According to transition-state theory on PBEsol, a single Mn adatom at an A step (with a square microfacet) of Pd(111) (remark: the same calculation in r2SCAN+rVV10 missed its lab check on barriers; the prefactor is assumed, and may be tenfold off) has a rate per path of descending the step by exchange (25 °C) of 1.9e+07 s⁻¹, a rate per path of descending the step by exchange (100 °C) of 2e+08 s⁻¹, a rate per path of descending the step by exchange (250 °C) of 3e+09 s⁻¹ and a rate per path of descending the step by exchange (400 °C) of 1.3e+10 s⁻¹.